Calculated properties

[PBEsol on r²SCAN geometries] RhSi (Pnma, orthorhombic), ruthenium interstitial defect (Ru_i) (remark: not checked against measurements; it pushes an atom of Rh off its site): solution energy (against bulk Ru) = 3.19 eV
[r²SCAN] ZnO (P63mc), wurtzite structure, in compression along [10-10], other stresses relaxed: distance between the Zn-O neighbours that the load stretches most (at 10% compressive strain) = 1.971 Å, distance between the Zn-O neighbours that the load stretches most (at 12% compressive strain) = 1.974 Å, distance between the Zn-O neighbours that the load stretches most (at 14% compressive strain) = 1.980 Å, distance between the Zn-O neighbours that the load stretches most (at 16% compressive strain) = 1.989 Å, distance between the Zn-O neighbours that the load stretches most (at 18% compressive strain) = 2.009 Å
[r²SCAN] amorphous indium zinc oxide with an atomic In:Zn ratio of 1:3, Zn atom (bonded to 4 O; to 5 O without the defect; 2.53 Å from the defect) at an O vacancy (charge 0; the missing O was bonded to 2 In and 2 Zn; nearest metals In at 1.5 Å, In at 2.0 Å, Zn at 2.5 Å, Zn at 2.9 Å and Zn at 3.0 Å) (remark: such values missed their lab check; a learned potential made the glass; includes a lasting rearrangement of the glass): quadrupole coupling C_Q of ⁶⁷Zn = -15.9 MHz, field-gradient asymmetry η = 0.64
[RPBE on r²SCAN+rVV10 geometries] shorted capacitor of wurtzite Al0.67Sc0.33N (0001) on Mo(110) and under Al(111), 8 cation planes thick, ordered alloy with zigzag chains of the rarer cation, bcc Mo and fcc Al strained to fit the film, abrupt single-domain model (remark: not checked against measurements; an electrode reconstructed): difference between the polarities in the two interfaces' mean electron barrier (polarized up minus down) = -0.18 eV, energy difference between the polarities (polarized up minus down) = 0.31 J/m²
[PBEsol] pristine Cu(100), band of the umbrella of CH3 bonded to N (mixed with the antisymmetric deformation of CH3 bonded to Si; 2 modes per cell) at the reacting site after the step SiMe3(NMe2) → SiMe3* + NMe2*, supercell cross-section 1.0 nm² (remark: not checked against measurements; the product may have lower forms): infrared intensity (per cell, field normal to the surface) = 0.1 km/mol
[r²SCAN on r²SCAN+rVV10 geometries] bare W(110) surface, surface W atom (bonded to 10 W, and to O of the adsorbate; 0.1 Å above the adsorbate-free surface's top heavy atom; one of 3 alike) beside intact adsorbed CF3COOH, coverage 0.88 × 10¹⁴ cm⁻²: Bader charge of W (ground state) = 0.23 e, Bader charge of W (with the core hole, counting its charge) = -0.33 e
[ωB97M-V//ωB97X-D3(BJ)] gas-phase dissociation CoCp(C4H6)⁻ (rearranged) → Co(C4H6) + Cp⁻, ligand: butadiene (remark: not checked against measurements; the double hybrid and the other functionals disagree; a ground state's spin is unsure): dissociation energy at 0 K = 2.36 eV
[PW6B95-D3(BJ)//ωB97X-D3(BJ)] WOF4 + SiH3 → WOF3 + SiH3F (abstraction, gas phase) (remark: the same calculation in ωB97M-V missed its lab check on activation energies; a lower saddle may exist; strong spin-orbit coupling is left out): activation enthalpy at 298 K (from separated reactants, doublet path) = 9.6 kJ/mol
[PBEsol on HSE06 geometries] amorphous ZrO2 on amorphous Al2O3, O vacancy (charge 0; 4.2 Å into the amorphous ZrO2 from the interface; nearest its centre are Zr at 1.8 Å, Zr at 1.9 Å and O at 1.9 Å) in a stack (remark: atoms' shifts narrowly missed their lab check; one small model of the interface; includes a wider rearrangement of the stack): initial-state O 1s binding-energy shift caused by the defect (one atom 3.6 Å from the defect's centre) = -0.33 eV, initial-state Zr 3d binding-energy shift caused by the defect (one atom 3.6 Å from the defect's centre) = -0.24 eV, initial-state O 1s binding-energy shift caused by the defect (one atom 3.7 Å from the defect's centre, the 3rd highest in value of 3 sorts there) = -0.43 eV, initial-state O 1s binding-energy shift caused by the defect (one atom 3.7 Å from the defect's centre, the 2nd highest in value of 3 sorts there) = -0.09 eV, initial-state O 1s binding-energy shift caused by the defect (one atom 3.7 Å from the defect's centre, the highest in value of 3 sorts there) = 0.24 eV
[HSE06 ΔSCF on r²SCAN+rVV10 geometries] α-cristobalite SiO2(101) surface with 4.9 single silanol groups per nm², Cl atom (in a molecule with no bond to the surface; bonded to Hf; one of 2 alike) of intact adsorbed HfCp2Cl2, coverage 0.61 × 10¹⁴ cm⁻² (remark: not checked against measurements): core-level Cl 2p3/2 binding-energy shift (relative to Cl bonded to Hf in gaseous HfCp2Cl2) = 0.07 eV
[HSE06] rutile GeO2 (P42/mnm), Cu on Ge's site, charge 0, spin 3/2, about Cs symmetry, nucleus: O with 2 Ge at 1.82 to 1.87 Å and 1 Cu at 1.94 Å, 1.94 Å from the atom with the most spin: net p spin on the atom (in its PAW sphere) = 0.112 electrons
[rev-vdW-DF2] H adatom on Si-terminated tetragonal MoSi2(112) at an H precoverage of 4.8 nm⁻², cell cross-section 1.65 nm^2 (remark: this method missed its lab check on clean surfaces; the clean surface's cell may differ in width): change in adsorption energy from the clean surface (positive if weaker) = 0.25 eV